Calculated properties

VW2 [Fmmm], biaxial ε∥ = +1.6%, (001) plane by DFT (PBEsol) -> distance from W to its farthest first-shell neighbor 3.155 Å, strain along the (001) plane normal -1.422 %
GaInAsBi [R3m] by PBEsol+D3(BJ) -> calculated energy band gap 0.00 eV
TiO2(B) [C2/m] by r2SCANh -> calculated energy band gap 3.99 eV [lab value: band gap 3.0 eV (TiO2 (B), n-type)]
Pt3Cd3Ga2 [Pmm2], -0.8% uniaxial strain along [001] by DFT (PBE) (remark: doubtful) -> c-axis length 4.826 Å
Sb2FeGaO6 [R3], -3% biaxial strain in the (0001) plane by DFT (PBE) -> magnetization M 0.50 μB per atom
SnGe5N8 [Pm], -2.4% biaxial strain in the (001) plane by HSEsol -> calculated energy band gap 3.11 eV
MnPtPd2Co4 [Pmmm] by MACE-MPA-0 (machine-learned potential) -> E_f 0.02 eV per atom
B11 ZrAg [P4/nmm] by r2SCAN meta-GGA -> Debye temperature from elastic constants 305.6 K
AgCu3Ni2Sn2 [R3m] by DFT (PBEsol) -> E_f 0.02 eV per atom
HfWN2 [Ama2] by PET-MAD-S 1.6 (machine-learned potential) -> cell volume per atom 10.9 A^3/atom
Mo2C [Pbcn], +1% biaxial strain in the (001) plane, other dimensions held by MACE-MPA-0 (machine-learned potential) -> E_strained − E_unstrained 5.265 meV atom⁻¹, avg. in-plane stress (+ = tension) 6.671 GPa
GaScO3 [R-3c] by r2SCAN meta-GGA -> E_f -2.84 eV per atom
AgAuCuSn [P3m1], -1% biaxial strain in the (0001) plane by r2SCAN meta-GGA -> calculated energy band gap 0.00 eV
LiBiHfZrO6 [I-4] by DFT-LDA -> calculated minimum direct band gap 2.202 eV
ilmenite-type lithium metatantalate by DFT (PBEsol) -> ρ 7.036 g cm⁻³, mean nearest-neighbour (NN) spacing 1.959 Å, a 5.209 Å, c-axis length 14.21 Å, average Ta-site bond length (6 nearest neighbors) 2.001 Å [lab value: LiTaO3 (trigonal, R3c): density 7.454 g/cm³ (298 K, X-ray density)]
CaMgMn2Bi4 [Pmm2] by LDA (VWN) (remark: doubtful) -> near-Fermi-level density of states (DOS, window half-width ≈ 0.2 eV) 0.501 states/eV per atom